With mBEEF, we obtain for ordered In0.5Al0.5Sb (space group P-4m2) (ε_biax = -1% in the (001) plane) an atomic volume of 32 Å^3/atom. With PET-OMAD-S (machine-learned potential), we obtain for cadmium silicon phosphide chalcopyrite (+1.5% axial strain in the [100] direction) an atomic volume of 21 Å^3/atom. With PBEsol, we obtain for PbSn2ZnS4 (space group Cm) (ε_biax = -3% in the (100) plane) an atomic volume of 23 Å^3/atom. With r²SCAN, we obtain for MgAl2TiO6 (space group R3) an atomic volume of 9 Å^3/atom. Calculations on CsAu2Cl2I (space group P2_1/m) with PBEsol yield an atomic volume of 30 Å^3/atom. With PBEsol, we obtain for MgAgCl3 (space group R-3) an atomic volume of 22 Å^3/atom. Calculations on KAg2CuO2 (space group I4/mmm) with SevenNet-l3i5 (machine-learned potential) yield an atomic volume of 17 Å^3/atom. With r²SCAN, we obtain for InAl2NSb2 (space group Cm) an atomic volume of 23 Å^3/atom.